DFT results

a Si dangling bond (backed by three Si) near the interface of HfO2 on Si(001) (0.7 Å into the Si from interface 2, the lower (001) face of Si against HfO2, total charge 0, reaction: Si-F + H2O → Si-OH + HF) was studied in HISS (remark: one path at one site in one model; an end point may not be fully relaxed; the path dips below its start; not checked against measurements), where its energy of the initial state relative to the neutral passivated site alone and H2O in the gas equals -0.60 eV.